Formula & Symmetry & expt. & Theory & Formation energy per atom [eV atom⁻¹] \\
\hline
monoclinic Mg₂TiO₄ & P2/c, #13 & Mg2TiO4 (Fd-3m): formation enthalpy -2164 kJ/mol (298 K) & DFT-r2SCAN & -3.15 \\
monoclinic Pd₂Ag₅Au₅ & C2/m, #12 & - & DFT-r2SCAN & -0.10 \\
tetragonal Ca₆FeCr₅O₂₄ & I4̄m2, #119 & - & r²SCAN+U & -2.32 \\
CrTiN2 & R-3m & - & DFT-r2SCAN & -1.38 \\
hexagonal YRhSn & P6̄2m, #189 & - & DFT-r2SCAN & -0.95 \\
orthorhombic Sc₂SnSe₄ & Pnma, #62 & - & r²SCAN+rVV10 & -1.52 \\
Pd7Te2 & R-3 & - & DFT (LDA) & -0.25 \\
thortveitite-type Mn₂P₂O₇ & - & - & r²SCAN+U & -2.46 \\
tetragonal Ti₃GeO₈ & P4₁22, #91 & - & DFT-r2SCAN & -2.92 \\
orthorhombic W₅NiSi₁₀P₂₀ & Cmc2₁, #36 & - & r²SCAN+rVV10 & -0.28 \\
triclinic KAg₂₃YNi₇F₄₈ & P1̄, #2 & - & r²SCAN+U & -1.71 \\
monoclinic LiAgScInO₄ & P2₁/m, #11 & - & DFT-r2SCAN & -2.19 \\